Ag3PS4(010)/CuGaS2(101) interface; r²SCAN+rVV10; separation work 0.406 J m⁻²; shortest film–substrate distance 2.20 angstrom; potential step due to the interface dipole 0.251 eV
interface between Pd(001) and corundum-type Ga2O3(0001); r²SCAN+rVV10 (remark: this method failed a lab check: a work of adhesion's change between two substrates); ideal work of separation (W_sep) 1.49 J m⁻²; work of adhesion (limited to the metal's work of cohesion) 1.49 J m⁻²; contact angle (CA) 107 deg
interface between Sn(100) and YVO4(100); r²SCAN+rVV10 (remark: this method failed a lab check: a work of adhesion's change between two substrates); ideal work of separation (W_sep) 0.480 J m⁻²; work of adhesion (limited to the metal's work of cohesion) 0.478 J m⁻²; contact angle (CA) 101 deg
WTe2/PdS2 bilayer; r²SCAN+rVV10; binding energy per unit area 16.8 meV Å⁻²; interlayer spacing 3.48 angstrom; interface dipole barrier -0.0724 eV